Cs3CdBiTe [Pmc2_1]
functional: r2SCAN meta-GGA
crystal density: 4.93 g/cm^3
energy above the convex hull of competing phases: 65 meV atom⁻¹
cohesive energy: 2.06 eV atom⁻¹

zinc hexafluorosilicate [R-3]
functional: r2SCAN meta-GGA
crystal density: 3.90 g/cm^3
energy above the convex hull of competing phases: -31 meV atom⁻¹
cohesive energy: 4.54 eV atom⁻¹

ZrCo3Ge2 [C2/m]
functional: r2SCAN meta-GGA
crystal density: 8.21 g/cm^3
energy above the convex hull of competing phases: 65 meV atom⁻¹
cohesive energy: 4.94 eV atom⁻¹
total DOS at the Fermi energy: 0.45 per eV per atom

Ba2HfO4 [I4/mmm]
functional: r2SCAN meta-GGA
crystal density: 7.34 g/cm^3
energy above the convex hull of competing phases: -10 meV atom⁻¹
cohesive energy: 6.54 eV atom⁻¹

Fe5Al2Si6 [I-4]
functional: r2SCAN meta-GGA
crystal density: 5.35 g/cm^3
cohesive energy: 4.67 eV atom⁻¹

K3AgCO3 [P6_3/mmc]
functional: r2SCAN meta-GGA
crystal density: 2.21 g/cm^3
energy above the convex hull of competing phases: 294 meV atom⁻¹
cohesive energy: 3.84 eV atom⁻¹
total DOS at the Fermi energy: 0.18 per eV per atom

lanthanum fluorosulfide [P4/nmm]
functional: r2SCAN meta-GGA
crystal density: 5.50 g/cm^3
energy above the convex hull of competing phases: -42 meV atom⁻¹
cohesive energy: 6.05 eV atom⁻¹
measured: density 5.54 g/cm³ (tetragonal PbFCl type, X-ray density)

TaV3O6 [R3]
functional: r2SCAN+U
crystal density: 6.59 g/cm^3

AlTi7N8 [P4/mmm]
functional: r2SCAN meta-GGA
crystal density: 5.26 g/cm^3
energy above the convex hull of competing phases: 54 meV atom⁻¹
cohesive energy: 6.52 eV atom⁻¹
total DOS at the Fermi energy: 0.36 per eV per atom

Zn2Al7Zr21N33 [Cm]
functional: r2SCAN meta-GGA
crystal density: 5.83 g/cm^3
energy above the convex hull of competing phases: 64 meV atom⁻¹
cohesive energy: 6.53 eV atom⁻¹
total DOS at the Fermi energy: 0.20 per eV per atom

RbBa3O2 [Pmmn]
functional: r2SCAN meta-GGA
crystal density: 2.94 g/cm^3
energy above the convex hull of competing phases: 77 meV atom⁻¹
cohesive energy: 3.86 eV atom⁻¹
total DOS at the Fermi energy: 0.55 per eV per atom

silicon carbide [Pnnm]
functional: r2SCAN meta-GGA
crystal density: 3.18 g/cm^3
energy above the convex hull of competing phases: 41 meV atom⁻¹
cohesive energy: 6.40 eV atom⁻¹
measured: SiC (P63mc): density 3.217 g/cm³ (green abrasive grain, 99.5% SiC); SiC (zincblende, F-43m): cohesive energy 6.15 eV per atom